Calculations on NaH4BO4 (space group C2) with DFT-r2SCAN yield a formation energy of -1.58 eV per atom. Experiment gives NaH4BO4 (P-1) a formation enthalpy of -378 kcal/mol (298 K). With DFT-PBE, we obtain for VRe$_{3}$ intermetallic (space group Ama2) (non-spin-polarized) a formation energy of -0.11 eV per atom. With DFT-r2SCAN, we obtain for La$_{2}$Ni$_{8}$P (lanthanum nickel phosphide) (space group Amm2) a formation energy of -0.45 eV per atom. Calculations on Hf$_{5}$Ga$_{4}$Pb intermetallic (space group Cmcm) with DFT-r2SCAN yield a formation energy of -0.45 eV per atom. With DFT-PBE, we obtain for NbSe$_{2}$Cl$_{2}$ (space group P$\bar{1}$) a formation energy of -0.97 eV per atom. With DFT-r2SCAN, we obtain for ZrFe$_{4}$P$_{2}$H (space group P$\bar{4}$n2) a formation energy of -0.50 eV per atom. With DFT-HSE06, we obtain for AcTiTaO$_{6}$ (actinium titanium tantalum oxide) (space group P$\bar{3}$1c) a formation energy of -3.33 eV per atom. With DFT-r2SCAN, we obtain for MnPt$_{3}$ intermetallic (space group P6$_{3}$/mmc) a formation energy of -0.44 eV per atom. With DFT-r2SCAN, we obtain for Cu4Rh5O10 (space group C2/m) a formation energy of -0.79 eV per atom. With DFT-r2SCAN, we obtain for VGa$_{3}$ intermetallic (space group C2/m) a formation energy of -0.13 eV per atom. Calculations on GdMg$_{2}$Tl$_{5}$ intermetallic (space group P4/mmm) with DFT-r2SCAN yield a formation energy of -0.07 eV per atom. With DFT-r2SCAN, we obtain for TaVMoOs intermetallic (space group F$\bar{4}$3m) a formation energy of -0.36 eV per atom. Calculations on tetragonal spinel CuCr$_{2}$O$_{4}$ with r2SCAN+rVV10 yield a formation energy of -2.00 eV per atom. As measured, it has a formation enthalpy of -1293 kJ/mol (298 K). With r2SCAN+U+rVV10, we obtain for Ba2MnTeO6 (space group Fm-3m) a formation energy of -2.44 eV per atom. With DFT-r2SCAN, we obtain for GeSiP$_{2}$N$_{6}$ (space group C2/c) a formation energy of -0.48 eV per atom. Calculations on LuPdZn$_{2}$ intermetallic (space group F$\bar{4}$3m) with DFT-r2SCAN yield a formation energy of -0.50 eV per atom.